{"compound": "clean RuAl(110) surface", "system": "Br atom (bonded to Si, and to Ru of the surface; one of 2 alike) of intact adsorbed SiBr4, coverage 1.00 per nm²", "method": "r²SCAN on r²SCAN+rVV10 geometries", "remark": "at best metastable, as a reacted form is lower", "ground-state Bader charge of Br [e]": -0.61, "final-state Bader charge of Br, including the core-hole charge [e]": -0.09, "extra electrons in the adsorbate's Bader volumes with the core hole relative to the ground state (overestimate of charge transfer)": 0.72}
{"compound": "amorphous In-Ga-Zn-O (In:Ga:Zn = 2:3:1)", "system": "In atom (neighbours O at 2.06, 2.09, 2.10, 2.32 and 2.41 Å; nearest metal Ga at 3.03 Å; 2.15 Å from the defect) at an O vacancy (charge +1; the missing O was bonded to 3 In; nearest metals In at 2.0 Å, In at 2.1 Å, In at 2.5 Å, Zn at 3.4 Å and Ga at 3.5 Å)", "method": "DFT (r2SCAN)", "remark": "not checked against measurements; a learned potential made the glass; this method's Ga and In couplings were 30 to 70% too small in two measured radicals; the isotropic part lacks core polarization; this form is never the stable one in HSE06", "isotropic ¹¹⁵In HFCC [MHz]": 924, "principal ¹¹⁵In hyperfine coupling constant of least magnitude [MHz]": 892, "middle eigenvalue of the In-115 hyperfine matrix (ordered by magnitude) [MHz]": 898, "¹¹⁵In A-tensor principal value (largest by absolute value) [MHz]": 983}
{"compound": "isolated neutral O–Cd atom pair", "system": "lowest electronic state found, relative to the separate atoms", "method": "scalar-relativistic Hartree-Fock", "remark": "not checked against measurements", "interaction potential at an internuclear distance of 1.1 Å [eV]": 36.94, "interaction potential at an internuclear distance of 1.2 Å [eV]": 23.52, "interaction potential at an internuclear distance of 1.3 Å [eV]": 14.94, "interaction potential at an internuclear distance of 1.4 Å [eV]": 9.300, "interaction potential at an internuclear distance of 1.5 Å [eV]": 5.671, "interaction potential at an internuclear distance of 1.6 Å [eV]": 3.405}
{"compound": "Ba5Al5Sn", "space_group": "P-6m2", "system": "r2SCAN structure", "method": "PBEsol + Boltzmann transport with a constant mean free path", "remark": "the same calculation in r2SCAN missed its lab check", "ordinary RH at 295 K (H ∥ a, low-field limit, negative if electron-like) [×10⁻¹⁰ m³/C]": 14.1, "RH (ordinary, B → 0, B ∥ c, T = 295 K, negative if electron-like) [×10⁻¹⁰ m³/C]": 3.86, "295 K ordinary Hall coeff. (low field, avg. over directions, − for electrons, + for holes) [×10⁻¹⁰ m³/C]": 10.7}